Cd2 S1 Se1 Te1 Zn1 [Pmm2, #25], neutral Zn antisite on the Cd site (site 1 of 4), periodic cell with 24 atoms | DFT-PBE | average outward breathing displacement of the defect's nearest neighbours: -0.160 Å | max. displacement of host atoms: 0.169 Å
Cd1 Hg1 Te2 [R3m, #160], neutral Hg antisite on the Te site (next to 1 Cd and 3 Hg), periodic cell with 28 atoms | DFT-PBEsol | average outward breathing displacement of the defect's nearest neighbours: 0.060 Å | max. displacement of host atoms: 0.261 Å
Mg1 S2 Se1 Zn2 [P3m1, #156], neutral Se antisite on the S site (next to 3 Mg and 1 Zn), periodic cell with 24 atoms | DFT-PBE | average outward breathing displacement of the defect's nearest neighbours: 0.082 Å | max. displacement of host atoms: 0.087 Å
TiSiO4 [Cmmm], neutral Si-on-Ti antisite, under -2% of biaxial strain in the (001) plane (on the ordered crystal's own axes), 24-atom cell | DFT-PBE | average outward breathing displacement of the defect's nearest neighbours: -0.106 Å | max. displacement of host atoms: 0.137 Å
tetragonal tungsten disilicide [I4/mmm, #139], neutral Si antisite on the W site, biaxial ε$_∥$ = -3.6% on (001), 27 atoms/cell | DFT-PBEsol | average outward breathing displacement of the defect's nearest neighbours: 0.017 Å | max. displacement of host atoms: 0.022 Å
alpha-cristobalite SiO2 [P41212], neutral O vacancy, 24-atom cell | DFT-PBEsol | average outward breathing displacement of the defect's nearest neighbours: -0.292 Å | max. displacement of host atoms: 0.892 Å
Hf6FeGa2 [P-62m], neutral Ga-on-Hf antisite (13-fold site), 27-atom cell | DFT-PBEsol | average outward breathing displacement of the defect's nearest neighbours: -0.003 Å | max. displacement of host atoms: 0.058 Å
chalcopyrite LiInTe2 [I-42d], neutral In vacancy, 32-atom cell | DFT-PBEsol | average outward breathing displacement of the defect's nearest neighbours: -0.509 Å | max. displacement of host atoms: 2.561 Å
trigonal tellurium [P3$_1$21, #152], neutral monovacancy, periodic cell with 27 atoms | DFT-PBEsol | average outward breathing displacement of the defect's nearest neighbours: -0.132 Å | max. displacement of host atoms: 0.178 Å
NaCl-type hafnium carbide, neutral Hf vacancy defect, periodic cell with 32 atoms | DFT-PBEsol | average outward breathing displacement of the defect's nearest neighbours: 0.091 Å | max. displacement of host atoms: 0.091 Å
pyrite-type OsS2 [Pa-3], neutral S-on-Os antisite, 24-atom cell | DFT-PBE | average outward breathing displacement of the defect's nearest neighbours: 0.137 Å | max. displacement of host atoms: 0.144 Å
Al2 Ga3 In1 P6 [P3m1, #156], neutral In antisite on the Ga site (site 2 of 3), periodic cell with 36 atoms | DFT-PBE | average outward breathing displacement of the defect's nearest neighbours: 0.139 Å | max. displacement of host atoms: 0.143 Å
Al1 C1 Hf1 Ta1 [P$\bar{3}$m1, #164], neutral Ta antisite on the Al site, periodic cell with 32 atoms | DFT-r2SCAN | average outward breathing displacement of the defect's nearest neighbours: 0.012 Å | max. displacement of host atoms: 0.066 Å
Bi2 Mn1 Se4 [P$\bar{1}$, #2], neutral Se vacancy defect (site 3 of 4), periodic cell with 28 atoms | DFT-PBEsol (remark: not the ground state) | average outward breathing displacement of the defect's nearest neighbours: -0.071 Å | max. displacement of host atoms: 0.453 Å
CsCl-type MnPd, neutral Pd vacancy defect, periodic cell with 32 atoms | DFT-r2SCAN | average outward breathing displacement of the defect's nearest neighbours: -0.080 Å | max. displacement of host atoms: 0.081 Å
Ca1 Mg1 Te2 [P3m1, #156], neutral Ca vacancy defect, biaxial ε$_∥$ = +1.2% on (0001), 36 atoms/cell | DFT-PBEsol | average outward breathing displacement of the defect's nearest neighbours: -0.435 Å | max. displacement of host atoms: 0.999 Å
Ge1 O6 Si2 [C2, #5], neutral Si vacancy defect, periodic cell with 36 atoms | DFT-PBEsol | average outward breathing displacement of the defect's nearest neighbours: -0.089 Å | max. displacement of host atoms: 0.474 Å
Se1 Te2 Zn3 [I$\bar{4}$m2, #119], neutral Zn vacancy defect (next to 2 Se and 2 Te), periodic cell with 30 atoms | DFT-PBEsol | average outward breathing displacement of the defect's nearest neighbours: -0.151 Å | max. displacement of host atoms: 0.260 Å
demicheleite-(Cl) (BiSCl) [Pnma], neutral S vacancy, 24-atom cell | PBE+D3(BJ) | average outward breathing displacement of the defect's nearest neighbours: -0.211 Å | max. displacement of host atoms: 0.494 Å
1T-platinum diselenide [P$\bar{3}$m1, #164], neutral Se antisite on the Pt site, periodic cell with 27 atoms | PBE+D3(BJ) | average outward breathing displacement of the defect's nearest neighbours: 0.137 Å | max. displacement of host atoms: 0.138 Å
Cd1 Mg1 O6 Zn4 [Cm, #8], neutral Cd antisite on the Zn site (site 2 of 4), periodic cell with 36 atoms | DFT-PBE | average outward breathing displacement of the defect's nearest neighbours: 0.177 Å | max. displacement of host atoms: 0.185 Å
Ta2PdS6 [C2/m], neutral S vacancy (site 2 of 3), 27-atom cell | PBE+D3(BJ) | average outward breathing displacement of the defect's nearest neighbours: 0.079 Å | max. displacement of host atoms: 0.169 Å
Cu1 In5 O8 [F$\bar{4}$3m, #216], neutral In vacancy defect (4-fold site), periodic cell with 28 atoms | DFT-PBE | average outward breathing displacement of the defect's nearest neighbours: 0.138 Å | max. displacement of host atoms: 0.141 Å
Al1 Ga1 In2 N4 [I$\bar{4}$2m, #121], neutral Ga antisite on the Al site, periodic cell with 32 atoms | DFT-PBE | average outward breathing displacement of the defect's nearest neighbours: 0.055 Å | max. displacement of host atoms: 0.055 Å
zinc-blende InAs [F-43m], neutral In vacancy, 32-atom cell | DFT-PBEsol | average outward breathing displacement of the defect's nearest neighbours: -0.408 Å | max. displacement of host atoms: 0.408 Å
Ge1 Si7 Ti8 [C2/m, #12], neutral Ti vacancy defect (site 3 of 3), periodic cell with 32 atoms | DFT-PBEsol | average outward breathing displacement of the defect's nearest neighbours: -0.054 Å | max. displacement of host atoms: 0.156 Å
LiZnP [F-43m], neutral P vacancy, 24-atom cell | DFT-PBEsol | average outward breathing displacement of the defect's nearest neighbours: -0.092 Å | max. displacement of host atoms: 0.364 Å
As2 Mn1 O6 [P$\bar{3}$1m, #162], neutral As vacancy defect, periodic cell with 27 atoms | DFT-PBE | average outward breathing displacement of the defect's nearest neighbours: 0.120 Å | max. displacement of host atoms: 0.496 Å
orthorhombic MgSiN2 [Pna21], neutral Si vacancy, 32-atom cell | DFT-PBEsol | average outward breathing displacement of the defect's nearest neighbours: 0.226 Å | max. displacement of host atoms: 0.289 Å
As1 B1 In1 Sb1 [P3m1, #156], neutral Sb antisite on the As site, periodic cell with 36 atoms | DFT-PBE | average outward breathing displacement of the defect's nearest neighbours: 0.147 Å | max. displacement of host atoms: 0.147 Å
Al1 Ga2 In3 N6 [P31m, #157], neutral Ga antisite on the In site, periodic cell with 36 atoms | DFT (LDA) | average outward breathing displacement of the defect's nearest neighbours: -0.154 Å | max. displacement of host atoms: 0.172 Å
As2 Ga1 In3 P2 [Pmm2, #25], neutral As vacancy defect (next to 4 In), periodic cell with 32 atoms | DFT-PBEsol | average outward breathing displacement of the defect's nearest neighbours: -0.261 Å | max. displacement of host atoms: 0.532 Å